First-principles data

crystal	case	functional	remark	result
melt-quenched amorphous ScO (atomic ratio Sc:O = 40:60)	hydrogen interstitial defect (H_i)	HSE06	this method failed its lab check; a learned potential made the glass	standard deviation over sites of the transition level above valence band (+1/0) 0.15 eV; standard deviation over sites of the transition level above valence band (0/-1) 0.43 eV; standard deviation over sites of the transition level above valence band (+1/-1) 0.23 eV
melt-quenched amorphous tin hafnium indium oxide (Hf/(Sn+Hf+In) = 0.15, In/(Sn+Hf+In) = 0.05)	-	r2SCAN+rVV10	a learned potential made the glass	harmonic heat capacity (100 K) 0.145 J/(g K); harmonic heat capacity (150 K) 0.218 J/(g K); harmonic heat capacity (200 K) 0.276 J/(g K); harmonic heat capacity (250 K) 0.319 J/(g K); harmonic heat capacity (300 K) 0.351 J/(g K); harmonic heat capacity (400 K) 0.392 J/(g K)
amorphous Si79K21 oxide	-	r2SCAN+rVV10	a learned potential made the glass	mean Born charge (K) 1.17 e; mean Born charge (O) -1.62 e; mean Born charge (Si) 3.15 e
a-Ta–Ni (78 at.% Ta and 22 at.% Ni)	-	r2SCAN	a learned potential made the glass; some cells are partly ordered; this method failed its lab check	total thermal conductivity (100 K) 2.06 W/(m K); total thermal conductivity (150 K) 2.91 W/(m K); total thermal conductivity (200 K) 3.74 W/(m K); total thermal conductivity (250 K) 4.55 W/(m K); total thermal conductivity (400 K) 7.00 W/(m K); total thermal conductivity (500 K) 8.66 W/(m K)
amorphous Ge22As19Se31Te28	-	r2SCAN+rVV10	a learned potential made the glass	electronic dielectric constant 10.5; static dielectric constant 15.1
amorphous Sb23Ge9In5Se63	-	r2SCAN with HSE06's shift	a learned potential made the glass; this method failed a lab check: Tauc gap, between like materials	theoretical Tauc gap 1.557 eV
melt-quenched amorphous Ge–Sb–Se (28 at.% Ge, 36 at.% Sb and 36 at.% Se)	-	r2SCAN+rVV10	a learned potential made the glass; this method failed its lab check; its conductivities tend to be low	Allen-Feldman thermal conductivity (600 K) 0.164 W/(m K)
melt-quenched amorphous Hf-Al-O-N (cation ratio Hf:Al = 74:26, N/(N+O) = 0.34)	-	r2SCAN+rVV10	a learned potential made the glass	electronic dielectric constant 5.03; static dielectric constant 22.0
melt-quenched amorphous Si-Zr-O-N (cation ratio Si:Zr = 78:22, N/(N+O) = 0.35)	-	r2SCAN+rVV10	a learned potential made the glass	mean Born charge (N) -2.35 e; mean Born charge (O) -1.98 e; mean Born charge (Si) 3.35 e; mean Born charge (Zr) 4.46 e
amorphous Si40N35H25 at 2.564 g/cm³	-	r2SCAN+rVV10	a learned potential made the glass	harmonic heat capacity (500 K) 1.08 J/(g K); harmonic heat capacity (600 K) 1.17 J/(g K)
a-Fe–Nb–B (68 at.% Fe, 16 at.% Nb and 16 at.% B)	-	r2SCAN	a learned potential made the glass	harmonic heat capacity (100 K) 0.220 J/(g K); harmonic heat capacity (150 K) 0.304 J/(g K); harmonic heat capacity (200 K) 0.352 J/(g K); harmonic heat capacity (250 K) 0.382 J/(g K); harmonic heat capacity (300 K) 0.401 J/(g K); harmonic heat capacity (400 K) 0.423 J/(g K)
melt-quenched amorphous SiN (atomic ratio Si:N = 45:55, 2.805 g/cc)	-	r2SCAN+rVV10	a learned potential made the glass; this method failed its lab check; its conductivities tend to be low	Allen-Feldman thermal conductivity (600 K) 1.76 W/(m K)
amorphous Hf58La23Si14Al5 oxide	-	r2SCAN+rVV10	a learned potential made the glass; this method failed its lab check; its conductivities tend to be low	Allen-Feldman thermal conductivity at 300 K 0.716 W/(m K); thermal diffusivity at 300 K 0.311 mm²/s
amorphous Zn52Si30W18 oxide	-	r2SCAN+rVV10	a learned potential made the glass; this method failed its lab check; its conductivities tend to be low	Allen-Feldman thermal conductivity (100 K) 0.351 W/(m K); Allen-Feldman thermal conductivity (150 K) 0.445 W/(m K); Allen-Feldman thermal conductivity (200 K) 0.503 W/(m K); Allen-Feldman thermal conductivity (250 K) 0.544 W/(m K); Allen-Feldman thermal conductivity (400 K) 0.615 W/(m K); Allen-Feldman thermal conductivity (500 K) 0.640 W/(m K)
melt-quenched amorphous Si–Sb–Te (7 at.% Si, 10 at.% Sb and 83 at.% Te)	-	r2SCAN+D3	a learned potential made the glass	formation energy 0.068 eV/atom
amorphous La65Si35 oxide	-	HSE06	a learned potential made the glass	theoretical gap with tail states 5.370 eV
amorphous Ta46Ti44Ni10	-	r2SCAN	a learned potential made the glass; some cells are partly ordered; this method failed its lab check	total thermal conductivity (600 K) 10.1 W/(m K)
melt-quenched amorphous As–Te–Se (22 at.% As, 37.4 at.% Te and 40.6 at.% Se)	-	a learned potential	-	density 4.900 g/cm³; number density 30.644 atoms/nm³; mean coordination 2.292
melt-quenched amorphous Ni–Zr–N (54 at.% Ni, 19 at.% Zr and 27 at.% N)	-	r2SCAN	a learned potential made the glass; the alloy has partly unmixed; this method failed its lab check	total thermal conductivity at 300 K 3.53 W/(m K); electronic thermal conductivity at 300 K 2.87 W/(m K); vibrational thermal conductivity at 300 K 0.66 W/(m K)
melt-quenched amorphous indium hafnium oxide (Hf/(In+Hf) = 0.2)	-	r2SCAN+rVV10	a learned potential made the glass	electronic dielectric constant 4.39; static dielectric constant 17.2
amorphous Si92La8 oxynitride with 65% N	-	r2SCAN+rVV10	a learned potential made the glass	harmonic heat capacity (100 K) 0.174 J/(g K); harmonic heat capacity (150 K) 0.303 J/(g K); harmonic heat capacity (200 K) 0.420 J/(g K); harmonic heat capacity (250 K) 0.523 J/(g K); harmonic heat capacity (300 K) 0.610 J/(g K); harmonic heat capacity (400 K) 0.740 J/(g K)
a-NiW (atomic ratio Ni:W = 70:30)	-	r2SCAN	a learned potential made the glass; some cells are partly ordered; not converged	thermopower at 300 K 3.0 μV/K
melt-quenched amorphous tantalum aluminum oxide (Al/(Ta+Al) = 0.05)	-	r2SCAN+rVV10	a learned potential made the glass	Cahill-Pohl minimum thermal conductivity at 300 K 0.76 W/(m K); Cahill-Pohl minimum thermal conductivity at high temperature 0.81 W/(m K); longitudinal speed of sound 4.04 km/s; transverse speed of sound 2.22 km/s
melt-quenched amorphous Ge–Te–Se (44 at.% Ge, 32 at.% Te and 24 at.% Se)	-	r2SCAN	a learned potential made the glass	static dielectric constant 24.589